Compound  Space group  Functional  Absorption cross section per unit volume of a small sphere in water from 400 to 700 nm [μm²/μm³]  Absorption cross section per unit volume of a small sphere in water from 700 to 1350 nm [μm²/μm³]
La2Pd4Zn3Ga  P-4m2, No. 115  r²SCAN  25  5.0
Sc3Ni2Zn9  Immm  r²SCAN  20  4.7